* Np(HPO3)2 (C2/m, No. 12): r²SCAN+rVV10 m*h,b 2.3 m_0
* CsNaSiF6 (P312): r2SCAN meta-GGA mh* along c 27 m_0
* SbBO3 (P2_1/c, No. 14): r²SCAN+rVV10 mh at 13° to the (100) plane normal 0.95 m_0, mh at 13° to [001] 2.5 m_0, m*h,b 4.1 m_0
* SrIn2CrBr6 (P-1, No. 2): r²SCAN+U+rVV10 hole eff. mass (2° from ab-plane normal) 0.85 m_0, m*h (3° off [110]) 9.0 m_0, m*h (4° off [1−10]) 16 m_0
* CsRbCo2Br8 (P-1): r²SCAN+U+rVV10 m*h (13° off [1−11]) 3.6 m_0, m*h (23° off [011]) 9.0 m_0, m*h (24° off [110]) 11 m_0
* Rb3PbNi2F9 (P-3m1, No. 164): r²SCAN+U hole effective mass in the ab plane 1.8 m_0, mh* along c 5.8 m_0
* RbSrVF6 (Imma, No. 74): r²SCAN+U mh* along c 44 m_0
* Pb5Zr2Ti3O15 (Pmm2, No. 25): r2SCAN meta-GGA m*h,b 0.45 m_0, a-axis hole mass mh,a 0.57 m_0, mh* along c 1.1 m_0
* ZrHTeI (R3m, No. 160): r²SCAN+rVV10 hole effective mass in the ab plane 0.53 m_0, mh* along c 1.4 m_0
* AuNb(PO4)2 (C2/m, No. 12): r2SCAN meta-GGA m*h (16° off [101]) 7.7 m_0, m*h,b 10 m_0, m*h (19° off [10−1]) 12 m_0
* CaYAuS3 (Cmcm, No. 63): r2SCAN meta-GGA mh* along c 0.51 m_0, a-axis hole mass mh,a 1.2 m_0, m*h,b 2.6 m_0
* Sr2MgWN4 (Pmmn, No. 59): r2SCAN meta-GGA a-axis hole mass mh,a 1.8 m_0, m*h,b 2.5 m_0, mh* along c 3.1 m_0